Simulation summary

When K1 Nd1 Se4 Si1 in P21 is calculated with r2SCAN+rVV10, the hole mass (along b) is 0.30 m_e, the hole mass (at 5° from the normal to the bc plane) is 5.8 m_e and the hole mass (at 5° from c) is 14 m_e.
When Na2 Pb2 Se6 U1 in C2/m is calculated with r2SCAN+rVV10, the hole mass (along b) is 0.50 m_e, the hole mass (at 4° from the normal to the bc plane) is 0.77 m_e and the hole mass (at 4° from c) is 4.7 m_e.
When Al1 P1 S1 Se3 in P1 is calculated with r2SCAN+rVV10, the hole mass (at 30° from c) is 0.85 m_e, the hole mass (at 26° from the normal to the ac plane) is 0.97 m_e and the hole mass (at 39° from b) is 1.4 m_e.
We ran r2SCAN+rVV10 on Bi1 Na1 Sr1 in P-62m and found that its hole mass (in the ab plane) is 1.4 m_e and its hole mass (along c) is 0.18 m_e.